DFT results

According to r2SCAN, Hf1 Pb1 Rh1 (space group #62) has a density of states within about 0.4 eV of the Fermi energy of 0.529 states/eV per atom.
At the PBEsol level, Co1 O2 S2 Sr2 Zn1 (space group #156) shows a net magnetization of 0.38 μB/atom.
According to PBEsol, Cu1 Ni2 Sn1 (space group #59) has a density of states within about 0.2 eV of the Fermi energy of 0.515 states/eV per atom and a relative energy vs. the Fm-3m polymorph of -10.05 meV atom⁻¹.
According to r2SCAN+D3(BJ), As1 F1 O1 (space group #14) has a bulk modulus of 18 GPa.
At the PBEsol level, Ag1 Au1 In5 Pd5 (space group #8) (ε_biax = +1% in the (100) plane) shows a calculated VBM–CBM gap of 0.00 eV.
At the r2SCAN+D3(BJ) level, C5H5NO3S (space group #14) (pressure: 3 GPa) shows an electron band mass of 1.76 m0.
According to HSE06+D3, C14H12N2S4 (space group #2) (pressure: 2 GPa) has a calculated VBM–CBM gap of 1.66 eV.
According to HISS, Co (space group #225) (-3% uniaxial deformation along [001], cell otherwise fixed) has a net magnetization of 1.76 μB/atom. As measured, unstrained Co (fcc, Fm-3m) has a saturation moment per atom of 1.751 μB (extrapolated from measurements above the hcp-fcc transformation).
According to r2SCAN, Be2 Hg2 Mg1 Se5 (space group #119) has a volume of 23.5 Å³ per atom.
At the HSE06 level, CsRbCaFeH6 (space group P3m1) shows a bulk modulus of 17 GPa.
At the vdW-DF-C09 level, CdHfN2 (space group P3m1) shows a hole effective mass mh* harmonically averaged over directions of 0.347 m0, a shear modulus (VRH average) of 43.95 GPa, a Young's modulus (Voigt–Reuss–Hill average) of 121.8 GPa, an elastic modulus C11 of 319.8 GPa and an elastic modulus C12 of 111.3 GPa.
At the rVV10+SOC level, TiV3Te8 (space group R-3m) (spins up-up-down) shows a net magnetization of 0.13 μB/atom.